{"formula": "NiW3Ti2", "sg": "C2", "case": "under 6 GPa pressure", "xc": "r²SCAN", "density of electronic states g(E) within roughly 0.2 eV on either side of the Fermi level [states/eV per atom]": 0.830}